DFT results

Hg$_5$CdTe$_6$ (P31m) | vdW-DF-cx (remark: doubtful: it includes the strain energy of another functional's geometry) | mixing energy relative to HgTe and CdTe in the P63mc structure 2.006 meV atom⁻¹